formula; case; functional; remark; result
gas-phase reaction AuCl(thf) → AuCl + THF; thf: tetrahydrofuran; a collision-limit estimate on ωB97M-V//PBE0-D3(BJ); not checked against measurements; "log10 of an upper bound on the high-pressure rate constant in s⁻¹ (200 °C) 3.2; log10 of an upper bound on the high-pressure rate constant in s⁻¹ (300 °C) 5.8; log10 of an upper bound on the high-pressure rate constant in s⁻¹ (400 °C) 7.5"
gas-phase dissociative ionization e⁻ + SiH3(SMe) → SiH3⁺ + SMe + 2 e⁻; -; r2SCAN-D4//ωB97X-D3(BJ); not checked against measurements; thermochemical threshold energy at 0 K 11.72 eV